PBEsol+SOC predicts that the (110) surface of UTi2O6 (C2/m) (6.8 Å film) has a net moment of 0.18 μB/atom.
HSE06 gives the (11-20) surface of hexagonal Co₂Ge₂Ni (P-6m2, No. 187) (5.8 Å slab) (remark: not the ground state; doubtful: it includes the strain energy of another functional's geometry) a surface energy of 1.24 J/m2.
TASK predicts that the (010) surface of orthorhombic AlGa₂Mg₃ (Ibam, No. 72) (21.3 Å slab) (remark: doubtful) has a density of states within about 0.2 eV of the Fermi level of 0.211 states/eV per atom.
PET-OMat-S (machine-learned potential) predicts that tetragonal Pt₂RhZn₃ (P4/mmm, No. 123) has a lowest optical phonon at the zone centre (negative if imaginary) of 78.28 cm⁻¹.
PBEsol predicts that monoclinic ordered Mn₂Ga₀.₅Al₂.₅ (C2/m, No. 12) has a volume of 14.1 Å³/atom.
HSE06 gives Li substituting for In in wurtzite InP (P63mc) (1 in 18) (remark: doubtful: it includes the strain energy of another functional's geometry) a substitution energy of 2.30 eV.
LDA predicts that the (110) surface of tetragonal NiTi₂W (P4/mmm, No. 123) (8.8 Å slab) has a work function of 4.21 eV.
MACE-MPA-0 (machine-learned potential) gives monoclinic BaPd₄Sr₃Te₄ (C2, No. 5) a volume of 28.9 Å³/atom.
MACE-MPA-0 (machine-learned potential) gives tetragonal Ge₂La₂OY₂ (I4/mmm, No. 139) (remark: without LO-TO splitting) a top optical phonon of 387 cm-1.
r²SCAN predicts that neutral H at an interstitial site (Hᵢ) in monoclinic AlAs₂Ga₅Sb₄ (Cm, No. 8) (calculated in a cell of 36 atoms) has a largest shift of a host atom of 0.597 Å.
r²SCAN gives monoclinic La₄PdRh₃ (Cm, No. 8) a mean distance from Rh to its 9 nearest neighbours of 3.041 Å and a mean distance from Pd to its 9 nearest neighbours of 3.048 Å.
optPBE-vdW gives Ge incorporated on the Se sublattice (Ge(Se)) in stannite CZTSe (25% Ge doping) a calculated gap between filled and empty levels of 0.000 eV.
HISS gives a (10-10) film of Cu₃Ga₂Pd₄ (around 7 Å in thickness, indices relative to the ordered structure's axes) a work function of 4.41 eV.
PBEsol gives orthorhombic CaClPS₂Zn₃ (Immm, No. 71) a volume of 18.5 Å³/atom.
HSE06 gives the (001) surface of tetragonal NbSn₂ (I4/mmm, No. 139) (4.6 Å slab) a density of states within about 0.2 eV of the Fermi level of 0.708 states/eV per atom.
PET-OMat-S (machine-learned potential) gives monoclinic CrPt₂Ru₃ (Pm, No. 6) a volume of 14.0 Å³/atom.
r2SCAN+rVV10 gives a neutral F monovacancy (V(F)) in monoclinic FNaNiO₄S (C2/c, No. 15) (calculated in a cell of 32 atoms) (remark: not the ground state) a net spin moment of the cell of 7 μB and a largest spin moment on one atom of 1.726 μB.
HISS gives triclinic AuHgRbS₂ (P-1, No. 2) a calculated widest gap near the Fermi level of 2.828 eV and a calculated gap between filled and empty levels of 2.828 eV.
PET-OMat-S (machine-learned potential) predicts that Tl2Se5 (C2/m) has a bulk modulus of 19 GPa.
GAM gives the (11-20) surface of KZnSb (P63/mmc) (9.0 Å film) an ionization energy of 3.76 eV.
PET-OMat-S+D3(BJ) (machine-learned potential) gives monoclinic S₄SnTe (P2/m, No. 10) a volume of 23.3 Å³/atom.
HSE06 predicts that tetragonal AlIr₂Mo (P4/mmm, No. 123) (remark: doubtful: it includes the strain energy of another functional's geometry) has an energy of formation of -0.74 eV/atom.
PBEsol gives Te substituting for Br in BaHOBr (Pnma) (1 in 8) a net spin moment of the cell of 1 μB and a largest spin moment on one atom of 0.499 μB.
PBEsol gives the (101) surface of Y5PdIn4 (P4/mmm) (13.8 Å film) a density of states within about 0.2 eV of the Fermi level of 0.849 states/eV per atom.